Calculated properties

MnTa₂V₃ [#166] was studied in BEEF-vdW, where its DOS within ~0.2 eV of EF equals 0.477 states/eV per atom.